Calculated properties

According to vdW-DF-C09, the (100) surface plane of orthorhombic SrCaHgP₂ (space group Cmc2₁) (film thickness 8.5 Å) has an electron affinity of 2.89 eV.
According to WC, triclinic BGe₅N₈ (space group P1) (far configuration) (remark: doubtful: the moment doesn't fit the electron count, so bands are partly filled on this k-mesh) has a net spin moment of the cell of 1.499 μB and a largest spin moment on one atom of 0.323 μB.
At the optB88-vdW level, the (110) surface plane of tetragonal CoAg₂Al₂ (space group I4mm) (film thickness 14.6 Å) shows a calculated band gap of 0.00 eV.
At the HSE06 hybrid DFT level, the Ga_Cd defect (site 2 of 2) in monoclinic AgCd₂InS₄ (space group Cm) (1/8 substitution) shows a calculated widest gap near the Fermi level of 0.990 eV and a calculated gap between filled and empty levels of 0.000 eV.
According to HSE06 hybrid DFT, the Cd_In defect in monoclinic InAl₅P₂As₄ (space group Pm) (1/4 substitution) (remark: doubtful: a missing or small moment may come from starting with too little spin, or none) has a calculated widest gap near the Fermi level of 1.367 eV, a net spin moment of the cell of 0.000 μB and a largest spin moment on one atom of 0.000 μB.
According to r2SCAN meta-GGA, orthorhombic Sc₃Rh (space group Pnma) has a lattice constant a of 6.639 Å, a lattice constant b of 8.478 Å and a lattice constant c of 6.065 Å.
According to DFT (PBEsol), the Zn_Pb defect in pyrite-type lead dioxide (12.5% Zn substitution) has a net spin moment of the cell of 2.074 μB and a largest spin moment on one atom of 0.246 μB.
At the DFT (PBEsol) level, trigonal Au₃Ag₇Sn (space group P3m1) shows a density of states within about 0.4 eV of the Fermi level of 0.287 states/eV per atom.